Computed values

1. non-crystalline In–Ga–Zn oxide with [In]:[Ga]:[Zn] = 1:3:2, Ga atom (neighbours O at 1.91, 1.91, 1.99, 2.06 and 2.12 Å; H at 1.88 Å; nearest metal Zn at 2.86 Å; 1.88 Å from the defect) at interstitial H (charge -1; as H on metal; nearest metals In at 1.9 Å, Ga at 1.9 Å, Zn at 2.0 Å, Ga at 3.1 Å and Ga at 3.3 Å): LAK on r²SCAN geometries (remark: such values missed their lab check; a learned potential made the glass; usually not the lowest form at this charge; the sign means little, as η is near 1) quadrupole coupling C_Q of ⁷¹Ga 16.0 MHz, field-gradient asymmetry η 0.94
2. gaseous Si(nPr), name: propylsilicon: binary-encounter-Bethe (BEB) theory on G0W0 levels//ωB97X-D3(BJ) (remark: not checked against measurements) electron-impact ionization rate coefficient (Maxwellian electrons, kT = 2 eV) 9.7e-16 m³/s, electron-impact ionization rate coefficient (Maxwellian electrons, kT = 3 eV) 5.3e-15 m³/s, electron-impact ionization rate coefficient (Maxwellian electrons, kT = 5 eV) 2.6e-14 m³/s, electron-impact ionization rate coefficient (Maxwellian electrons, kT = 10 eV) 1.1e-13 m³/s
3. hydrogen-terminated silicon (110) with one Si-H bond per top-layer atom, etch step H2O2(g) → H2O (near the surface, with no covalent bond to it) + O (on the site's own Si and its neighbour H), with the surface's Si-H parted (the first reaction of H2O2 near the Si-Si back bond of (*Si)(*SiH)2SiH), in-plane cell area of 1.25 nm²: r²SCAN+rVV10 (remark: its k-points omit Γ, so the gap may be too wide) highest occupied level of the slab (before the step, relative to vacuum) -5.31 eV, lowest unoccupied level of the slab (before the step, relative to vacuum) -3.23 eV
4. interstitial Ga near the interface of amorphous Al2O3 on amorphous InGaZn4O7, 0.2 Å into the amorphous Al2O3 from interface 1, bonded to 4 O at charge +3, bonded to 3 O + 2 Zn at charge +1: DFT-HSE06 (remark: one site in one model; one charge is only metastable; includes a wider rearrangement of the stack; the defect moves or rebonds away from this site; not converged with the cell's size; its depth differs with its charge; this method missed its lab check; includes rebonding) mass-weighted displacement ΔQ between the charge states (+3/+1) 27.8 amu^½ Å
5. Ag(100) slab, initially bare, with F surface coverage of 18.1 atoms per square nanometre, cell area 1.33 nm²: RPBE//r²SCAN+rVV10 (remark: a rebuilt layer, which a real surface needn't reach; r2SCAN+rVV10 missed its lab check on level shifts) work function 5.94 eV, change in work function from the unmodified surface 1.89 eV
6. Hf-site Zn near the a-HfO2/a-In3GaZn2O8 interface, 2.0 Å from interface 1 in a-HfO2, coordinated by 8 O: HISS (remark: one site in one model; a metastable level in HSE06; includes a wider rearrangement of the stack; not converged with the cell's size; the same calculation in HSE06 missed its lab check) transition level above valence band of amorphous In3GaZn2O8 (-1/-2) 1.83 eV
7. hydroxyl-covered anatase TiO2(001) with a terminal OH density of 4.7 × 10¹⁴ cm⁻², N atom (in C7H20NSi, which has no bond to the surface; bonded to H, 2 C and Si; donating an H bond to O) of reacted SiMe3(NEt2) (turned into C7H20NSi (with H from the slab, with no bond to the surface)), at a coverage of 0.78/nm²: r²SCAN+rVV10 (remark: the real surface's full reconstruction is left out; other products may be lower) bond length N-H 1.07 Å, bond length N-C 1.50 Å, bond length N-Si 1.86 Å, hydrogen-bond length from H to its acceptor (donated to O) 1.59 Å, height above the adsorbate-free surface's top heavy atom 2.3 Å
8. zinc-blende AsGa, arsenic-site tin (SnAs), charge 0, spin 1/2, about C1 symmetry, nucleus: As with 4 Ga at 2.45 to 2.47 Å, 3.99 Å from the atom with the most spin: PBEsol on HSE06 geometries (remark: probably depends on the cell's size; sensitive to the k-mesh) net spin on the atom (in its Voronoi cell) 0.037 electrons
9. β-Ga2O3 (#12), hydrogen–calcium defect pair (H_i–Ca_Ga), most stable geometry for each charge state: DFT-HSE06 (remark: not checked against measurements) transition level above valence band (+1/0) 0.48 eV, pressure coefficient of the transition level's height above the valence band (+1/0) -5 meV/GPa, pressure coefficient of the transition level's depth below the conduction band (+1/0) 52 meV/GPa
10. α-cristobalite SiO2(101) with 4.9 single silanols per nm², band of the B-O stretch of O bonded to B and Si (one mode per cell) at the reacting site after the step O-H* + BCl3 → O-BCl2* + HCl, 1.6 nm² cell: DFT-PBEsol (remark: not checked against measurements; the product may have lower forms) infrared intensity (per cell, field normal to the surface) 390 km/mol
11. reaction Rh(acac)(cod)* → Rh(cyclo[CCH2CH2CHCHCH2CH2CH])(acac)* + H* on Rh(211) precovered with 5.6 CH3 per nm², 1.78 nm² cell, acac: acetylacetonate, cod: 1,5-cyclooctadiene: rev-vdW-DF2 (remark: this method missed its lab check on clean surfaces' barriers; the clean surface was searched harder than the layer; it binds differently on the clean surface) energy of the transition state less that on the clean surface, both relative to the gas 2.67 eV
12. non-crystalline In–Ga–Zn oxide with [In]:[Ga]:[Zn] = 2:1:3, Ga atom (bonded to 5 O; 3.69 Å from the defect) at interstitial H (charge +1; as a hydroxyl; nearest metals Zn at 2.4 Å, Zn at 2.5 Å, In at 2.5 Å, Ga at 2.7 Å and In at 2.7 Å): LAK on r²SCAN geometries (remark: such values missed their lab check; a learned potential made the glass; includes a lasting rearrangement of the glass) quadrupole coupling C_Q of ⁷¹Ga -12.7 MHz
13. interstitial H near the Si2N2O/Si(001) interface, amorphous Si2N2O layer, 4.5 Å away from interface 2, bonded to 1 nitrogen atom(s) when the charge is +1 and 1 when it is -1: DFT-HSE06 (remark: one site in one model; this method missed its lab check) isotropic H-1 hyperfine coupling of the atom with the most spin (charge state 0) 1171.7 MHz
14. polar orthorhombic (Pca21) ZrO2 with Ca on 6.25% of the cation sites and Ta on 12.5% of the cation sites, cell relaxed to zero stress, single Zr26Ta4Ca2O64 SQS, all units switched together via the tetragonal structure: DFT (LDA) (remark: the same calculation in r2SCAN+rVV10 missed its lab check; real films switch at far lower fields) intrinsic coercive field from the path's steepest slope (forward) 10.1 MV/cm, intrinsic coercive field from the path's steepest slope (backward) 11.8 MV/cm
15. CH3CH2I* dissociation to C2H5* + I* on PF3/Ru(0001) with 2.9 PF3 species/nm², A = 1.02 nm²: harmonic transition-state theory on rev-vdW-DF2 (remark: this method missed its lab check on clean surfaces' barriers) log10 of the forward rate constant in s⁻¹ (200 °C) 8.3, log10 of the forward rate constant in s⁻¹ (300 °C) 9.0, log10 of the forward rate constant in s⁻¹ (400 °C) 9.5, log10 of the backward rate constant in s⁻¹ (300 °C, per site at unit coverages) -4.3
16. A-type La2O3, lanthanum-site iron (FeLa), charge +1, spin 3, about Cs symmetry, nucleus: La with 7 O at 2.31 to 2.68 Å, 5.97 Å from the atom with the most spin: DFT-HSE06 (remark: hardly checked against measurements for such a metal; the isotropic part lacks core polarization) isotropic ¹³⁹La hyperfine coupling a -0.41 MHz, axial ¹³⁹La hyperfine coupling b (A∥ = a + 2b) 4.42 MHz
17. Al2O3(0001) (α phase, clean surface), C atom (in C2H6N; bonded to 3 H and N; one of 2 alike) of reacted Ta(NMe2)5 (split into C8H24N4Ta (on Al and O) and C2H6N (on Al)), at a coverage of 0.73/nm²: r²SCAN ΔSCF on r²SCAN+rVV10 geometries (remark: not checked against measurements; other products may be lower) core-level C 1s binding-energy shift (relative to C bonded to 3 H and N in gaseous Ta(NMe2)5) -0.71 eV, initial-state part of the C 1s shift (relative to C bonded to 3 H and N in gaseous Ta(NMe2)5) -0.11 eV
18. Al2Pt (#225), interstitial nitrogen (N_i), with one Pt atom displaced off-site: LAK + defect scattering theory (remark: not checked against measurements; less reliable, as a host atom has left its site) residual resistivity in the dilute limit 18.5 μΩ cm per at.%
19. Ta(110) (clean surface), ordered monolayer of the carboxylic acid C13H23F3O2 (R-COOH → RCOO* + ½ H2, R = 12,12,12-trifluorododecyl), 3.72 molecules per square nanometre, with 2 in the computational cell: rev-vdW-DF2 (remark: this kind of calculation missed its lab check; such tilts were far too large; a carboxylate has bent over, and binds through its carbon too) mean tilt of the tails from the surface normal 49 degrees
20. non-passivated (11-20) surface of 4H-SiC, O atom (bonded to H and C) of intact adsorbed acetylacetone (enol), at a coverage of 0.93/nm²: HSE06 ΔSCF on r²SCAN+rVV10 geometries (remark: not checked against measurements; at best metastable, as a reacted form is lower) core-level O 1s binding-energy shift (relative to O bonded to H and C in gaseous Hacac) -1.75 eV
21. non-crystalline In–Ga–Zn oxide with [In]:[Ga]:[Zn] = 1:4:1, Zn atom (bonded to 5 O; 3.22 Å from the defect) at interstitial H (charge -1; as H on metal; nearest metals Ga at 1.5 Å, Ga at 2.6 Å, Ga at 2.6 Å, In at 2.9 Å and Zn at 3.2 Å): DFT-r2SCAN (remark: such values missed their lab check; a learned potential made the glass; usually not the lowest form at this charge; includes a lasting rearrangement of the glass) quadrupole coupling C_Q of ⁶⁷Zn 23.4 MHz, field-gradient asymmetry η 0.08
22. Ag diffusing through the bulk of bcc Mo: DFT-r2SCAN (remark: this method missed its lab check) activation energy including any defect formation 3.96 eV
23. Si40O40N18C10H14 model of amorphous SiOCN with 11 at.% hydrogen, reaction Si-O + CH3OH → Si-OCH3 + H-O of one molecule with one Si-O bond, one representative site, d(Si–O) = 1.6 Å, ∠Si–O–Si = 120°, attacked Si bound to 3 O + 1 C, leaving O to 2 Si: r²SCAN+rVV10 (remark: the glass is a bond-switching model; the attacked bond doesn't fully break) calculated gap of the cell at Γ (in the product) 4.50 eV
24. unbroken Si-N bond near the Si3N4-on-Si(001) interface, 1.8 Å into the amorphous Si3N4 from interface 1, total charge 0, reaction: among the atoms of Si-N + H2O, a step that breaks Si-N and O-H and forms Si-O and N-H: r²SCAN+rVV10 (remark: one path at one site in one model; not checked against measurements) reaction energy (final less initial state) -0.17 eV